Computed values

Formula, Space group, Method, Remark, ΔE_mix vs. I-42d SiO2 and I-42d SiSe2 [meV/atom]
monoclinic Si2SeO3, C2, r²SCAN, doubtful: the cell and its end members may not have kept one structure, 89.77